Task: estimate the PET-OMat-S (machine-learned potential) result for a ZnCo$_2$Y$_2$(100) slab in No. 71 (4.0 Å thick layer).
Answer: γ$_{surf}$ 1.1 J m⁻²

Task: estimate the r2SCAN+D3(BJ) result for a sheet of Zr2Sn2S7Se in Pm (2 layers).
Answer: CBM effective mass 0.38 m₀

Q: What does vdW-DF-C09 give for a Sn$_2$CuBa(001) slab in No. 63 (6.9 Å thick layer)?
A: The γ$_{surf}$ is 1.0 J m⁻².

Q: What does PET-OMat-S+D3(BJ) (machine-learned potential) give for Ga$_6$N$_5$P in No. 146?
A: The cell volume per atom is 13 Å³/atom.

Q: What does PBEsol+DMFT give for a (110) film of Mn2FeGe (about 8 Å thick, with Re for the outermost Mn)?
A: The maximum long-time d-shell magnetic moment in the paramagnetic phase is 2.547 Bohr magnetons and the maximum short-time (τ = 0) d-shell moment is 2.933 Bohr magnetons.

Q: What does HSEsol give for a Se dopant on a P site (SeP) (next to 3 Nb and 3 Ti) in Nb$_3$TiC$_2$P$_2$ in No. 156 (1 of 8 replaced)?
A: The DOS near E$_F$ (about ±0.4 eV) is 0.241 states/eV per atom.

Task: estimate the r2SCAN meta-GGA result for a Pb dopant on an Al site (PbAl) in AlAgPdHf in No. 216 (1 of 8 replaced).
Answer: energy of substitution 1.2 eV

Task: estimate the r2SCAN meta-GGA result for a neutral In-on-Mg antisite in Mg3In in P63/mmc (24-atom cell).
Answer: DOS near E$_F$ (about ±0.4 eV) 0.391 states/eV per atom

Q: What does HSE06 hybrid DFT give for a (010)-cut slab of TiSiO$_4$ (roughly 9 angstroms thick, using the ordered phase's crystallographic axes, outermost oxygen atoms replaced by sulfur)?
A: The calculated bandgap energy is 1.6 eV.

Q: What does HSE06 hybrid DFT give for the (110) surface of V2MoSi in Ama2 (3.8 Å film)?
A: The work function φ is 4.0 eV.

Q: What does optB88-vdW give for a neutral Au vacancy (VAu) in Zn$_3$AuCa in No. 15 (30-atom simulation cell, with respect to the elemental phases) (remark: doubtful: it includes the strain energy of another functional's geometry)?
A: The energy of formation is 1.5 eV.

Q: What does r2SCAN+SOC give for an Ir$_2$SrAs$_2$(100) slab in No. 139 (8.1 Å thick layer)?
A: The work function φ is 3.8 eV.

Task: estimate the BEEF-vdW result for a neutral Ta vacancy (next to 3 Ag, 9 Co and 4 Ta) in Ta4Co7Ag in R-3m (36-atom cell, from the pure elements) (remark: doubtful: it includes the strain energy of another functional's geometry).
Answer: energy of formation 2.0 eV

Q: What does r2SCAN meta-GGA give for GaAlPt$_2$Ag$_2$ in No. 6?
A: The cell volume per atom is 16 Å³/atom.

Q: What does HSE06 hybrid DFT give for a BiCs$_2$F$_6$(111) slab in No. 225 (21.5 Å thick layer) (remark: doubtful: the average over energy may be far from the value at the Fermi level itself, and can even change the other way)?
A: The DOS near E$_F$ (about ±0.2 eV) is 0.521 states/eV per atom.

Task: estimate the PBEsol+DMFT result for a C dopant on an O site (CO) (5-fold site) in Ru$_2$Ba$_3$KO$_9$ in No. 164 (1 of 18 replaced) (remark: not the ground state).
Answer: maximum long-time d-shell magnetic moment in the paramagnetic phase 1.959 Bohr magnetons and maximum short-time (τ = 0) d-shell moment 2.398 Bohr magnetons